Simulation summary

| Compound | Symmetry | Theory | Result |
|---|---|---|---|
| Au4Cu2LiZn2 | #12 | PET-OMAD-S (machine-learned potential) | G_H 32.79 GPa; polycrystalline Young's modulus (Hill) 90.56 GPa; maximum zone-centre vibrational frequency of the computational cell 414.2 cm-1; excess enthalpy over a mechanical mixture of C2/m Au4Cu2Zn3 and C2/m Au4Cu2Li3 -11.72 meV per atom; Poisson's ratio from the Hill-averaged bulk and shear moduli 0.381; polycrystalline longitudinal elastic wave velocity v_l 3.561 km/s |
| Sn3PtS8 | #164 | PET-MAD-S 1.6+D3(BJ) (machine-learned potential) | G_H 26.05 GPa; polycrystalline Young's modulus (Hill) 64.91 GPa; elastic stiffness c11 142.7 GPa; elastic stiffness c12 42.30 GPa; elastic stiffness c13 16.33 GPa; elastic stiffness c33 37.19 GPa |
| Sc4AlInN6 | #65 | DFT (r2SCAN) | G_H 151.8 GPa; polycrystalline Young's modulus (Hill) 367.2 GPa; Poisson's ratio from the Hill-averaged bulk and shear moduli 0.210; polycrystalline longitudinal elastic wave velocity v_l 9.065 km/s; speed of sound (shear waves, polycrystal) 5.494 km/s; θ_D from elastic constants 808.8 K |
| Co4PdPt3 | #8 | EAM (force field) | G_H 51.48 GPa; polycrystalline Young's modulus (Hill) 143.8 GPa; maximum zone-centre vibrational frequency of the computational cell 307.5 cm-1; Poisson's ratio from the Hill-averaged bulk and shear moduli 0.397; polycrystalline longitudinal elastic wave velocity v_l 4.460 km/s; speed of sound (shear waves, polycrystal) 1.845 km/s |
| NiAgCu2 | I4/mmm | PET-OMat-S (machine-learned potential) | G_H 41.83 GPa; polycrystalline Young's modulus (Hill) 114.1 GPa; elastic stiffness c11 168.3 GPa; elastic stiffness c12 122.6 GPa; elastic stiffness c13 127.6 GPa; elastic stiffness c33 167.6 GPa |
| RbK3ZnP2 | R3m | PET-MAD-S 1.6 (machine-learned potential) | G_H 7.78 GPa; polycrystalline Young's modulus (Hill) 20.44 GPa; maximum zone-centre vibrational frequency of the computational cell 422.1 cm-1; excess enthalpy over a mechanical mixture of R-3m K4ZnP2 and R-3m Rb4ZnP2 3.542 meV per atom; Poisson's ratio from the Hill-averaged bulk and shear moduli 0.314; polycrystalline longitudinal elastic wave velocity v_l 3.592 km/s |
| Hg2Mo2Ni3Ir | #107 | PET-OMat-S (machine-learned potential) | G_H 60.26 GPa; polycrystalline Young's modulus (Hill) 161.2 GPa; maximum zone-centre vibrational frequency of the computational cell 229.9 cm-1; excess enthalpy over a mechanical mixture of P4/mmm HgMoIr2 and P4/mmm HgMoNi2 0.705 meV per atom; Poisson's ratio from the Hill-averaged bulk and shear moduli 0.337; polycrystalline longitudinal elastic wave velocity v_l 4.290 km/s |
| Al5P2As2Sb | R3m | DFT (PBEsol) | G_H 38.83 GPa; polycrystalline Young's modulus (Hill) 98.75 GPa; elastic stiffness c11 130.9 GPa; elastic stiffness c12 45.63 GPa; elastic stiffness c13 38.40 GPa |
| SrCaSi | #129 | SevenNet-l3i5 (machine-learned potential) | G_H 17.01 GPa; polycrystalline Young's modulus (Hill) 43.71 GPa; elastic stiffness c11 63.73 GPa; elastic stiffness c12 9.40 GPa; elastic stiffness c13 24.90 GPa; elastic stiffness c33 60.67 GPa |
| NaLi2MoO3F3 | #146 | CHGNet 0.3.0 (machine-learned potential) | G_H 18.44 GPa; polycrystalline Young's modulus (Hill) 47.81 GPa; elastic stiffness c11 68.81 GPa; elastic stiffness c12 30.03 GPa; elastic stiffness c13 21.29 GPa; elastic stiffness c33 69.59 GPa |
| La3Pt3InGaSn | #6 | MACE-MPA-0 (machine-learned potential) | G_H 36.40 GPa; polycrystalline Young's modulus (Hill) 95.97 GPa; maximum zone-centre vibrational frequency of the computational cell 154.0 cm-1; excess enthalpy over a mechanical mixture of Amm2 La3Pt3InSn2 and Amm2 La3Pt3InGa2 0.555 meV per atom; Poisson's ratio from the Hill-averaged bulk and shear moduli 0.318; polycrystalline longitudinal elastic wave velocity v_l 3.654 km/s |
| La3Ni4Si2 | #12 | SevenNet-0 (machine-learned potential) | G_H 17.03 GPa; polycrystalline Young's modulus (Hill) 46.99 GPa; Poisson's ratio from the Hill-averaged bulk and shear moduli 0.379; polycrystalline longitudinal elastic wave velocity v_l 3.634 km/s; speed of sound (shear waves, polycrystal) 1.603 km/s; θ_D from elastic constants 199.5 K |